Computed values

| crystal | symmetry | system | functional | remark | result |
|---|---|---|---|---|---|
| Cu | Fm-3m, #225 | pair of substitutional vanadium (replacing copper) and interstitial carbon atoms, 108 atoms in the defect-free supercell | r²SCAN | not checked against measurements | maximum binding energy among the configurations examined (attraction positive) 0.994 eV |
| Mo | Im-3m | B-N pair (interstitial B and interstitial N), 108-site supercell, 3.66 Å apart, sharing 1 host neighbour, B beside 6 Mo, N beside 6 Mo | PBEsol on rescaled r2SCAN geometries | not checked against measurements; the interaction reaches far, so further shells and periodic images may matter | binding energy of the complex (positive if association is favoured) 0.418 eV |
| iridium | Fm-3m | chlorine-oxygen complex with each atom occupying its own iridium vacancy in an off-centre position, 108-site supercell, 3.04 Å apart, on lattice sites 3.85 Å apart, sharing no host neighbours, Cl beside 3 Ir, O beside 3 Ir | r²SCAN | this method missed its lab check on indium's pairs in Cu and Ag; may include binding to the vacancies beside the guests; the interaction reaches far, so further shells and periodic images may matter | binding energy of the complex (positive if association is favoured) 0.278 eV |
| Ru | P63/mmc | H-S pair (interstitial H and S on Ru's site), 96-site supercell | PBEsol on rescaled r2SCAN geometries | not checked against measurements | maximum binding energy among the configurations examined (attraction positive) 0.217 eV |